vdW-DF-C09 predicts that trigonal Sr2LaRu3O9 (P-3m1, no. 164) (remark: doubtful: it includes the strain energy of another functional's geometry) has a formation energy of -2.3 eV per atom.

rVV10 gives TaNb3Ti2C3 (P3m1) (remark: doubtful: it includes the strain energy of another functional's geometry) a formation energy of -0.5 eV per atom.

HSE06 hybrid DFT gives tetragonal CdLaZnIn2 (I-4m2, no. 119) (remark: doubtful: it includes the strain energy of another functional's geometry) a formation energy of -0.4 eV per atom.

HSE06 hybrid DFT gives tetragonal BaCo2Si2 (I4/mmm, no. 139) a formation energy of -0.3 eV per atom.

DFT (PBEsol) gives monoclinic GaBiS2 (P2/c, no. 13) a formation energy of -0.5 eV per atom.

DFT (PBEsol) predicts that orthorhombic NiRh3Al6 (Amm2, no. 38) has a formation energy of -0.8 eV per atom.

r²SCAN+D3(BJ)-ATM gives monoclinic ordered LiTlS0.5Te1.5 (C2, no. 5) a formation energy of -0.6 eV per atom.

mBEEF predicts that orthorhombic ordered CaSn2Se2.5S0.5 (Cmmm, no. 65) has a formation energy of -1.0 eV per atom.

MACE-MPA-0 (machine-learned potential) gives orthorhombic ordered W1.5Mo1.5Al (Pmm2, no. 25) a formation energy of -0.2 eV per atom.

DFT-LDA predicts that tetragonal Cs2PbCl2I2 (I4/mmm, no. 139) (remark: doubtful: it includes the strain energy of another functional's geometry) has a formation energy of -1.6 eV per atom.

r2SCAN meta-GGA predicts that orthorhombic ordered Ge0.5Sn2.5C (Pmm2, no. 25) has a formation energy of 0.6 eV per atom.

DFT (PBEsol) predicts that monoclinic IrSnTe (P21/c, no. 14) has a formation energy of -0.4 eV per atom.